compound & space group & case & functional & remark & result \\
\hline
P-AuBr & - & 2D sheet, 3L & r²SCAN+D3(BJ) & doubtful & mh* (harmonic average over directions) 0.413 m₀ \\
In₂Ga₄ScAlO₁₂ & P1 & - & PBEsol & - & mh* (harmonic average over directions) 0.897 m₀; enthalpy of mixing ΔH_mix from the Cm end members InGa₂AlO₆ and InGa₂ScO₆ 5.776 meV/atom \\
InGaS₂ & R3m & - & PBE+D3(BJ) & - & mh* (harmonic average over directions) 0.308 m₀ \\
MgZnBr₃Cl & P-1 & - & PBE+D3(BJ) & doubtful & mh* (harmonic average over directions) 1.242 m₀ \\